As₂TeSe₂ (R3̄m) by HSE06+D3 -> E_f -0.02 eV atom⁻¹
SnV₂C MAX phase by r2SCAN -> E_f -0.39 eV atom⁻¹
ordered Hf₃Te₁.₅S₀.₅ (P4mm) by PBEsol -> E_f -0.76 eV atom⁻¹
Ge₅AsTe₄ (I4/mmm) by r2SCAN+rVV10 -> E_f 0.05 eV atom⁻¹
FeCrB₄ (Pmmn) by r2SCAN -> E_f -0.16 eV atom⁻¹
VB₃ (R3̄m) by r2SCAN -> E_f -0.42 eV atom⁻¹
ZnAlPSe (R3m) by r2SCAN+rVV10 -> E_f -0.76 eV atom⁻¹
ordered CdTe₀.₈S₀.₂ (R3m) by r2SCAN -> E_f -0.59 eV atom⁻¹